Computed values

Task: estimate the r2SCAN result for Zr36TiAl17C18 (P-6m2, #187).
Answer: ΔH_f -0.72 eV atom⁻¹